Simulation summary

G0W0@r²SCAN gives Lu2Be2SiO7 (P-421m) a least direct gap by G0W0 from r2SCAN of 7.80 eV and an excess of the least direct gap over the band gap by G0W0 from r2SCAN of 0.04 eV.

G0W0@r²SCAN predicts that Be₄Si₂O₇(OH)₂ (Cmc2₁) (start: r²SCAN) has a least direct gap by G0W0 from r2SCAN of 9.92 eV and an excess of the least direct gap over the band gap by G0W0 from r2SCAN of 0.19 eV.

G0W0@r²SCAN predicts that La₂SnSe₄ (I-42d) (start: r²SCAN) has a least direct gap by G0W0 from r2SCAN of 2.60 eV and an excess of the least direct gap over the band gap by G0W0 from r2SCAN of 0.42 eV.

As measured, CdIn2S4 (Fd-3m) has a smallest direct gap of 2.47 eV (300 K, photovoltaic effect). G0W0@r²SCAN predicts that CdIn₂S₄ (Fd-3m) (start: r²SCAN) has a least direct gap by G0W0 from r2SCAN of 2.65 eV and an excess of the least direct gap over the band gap by G0W0 from r2SCAN of 0.15 eV.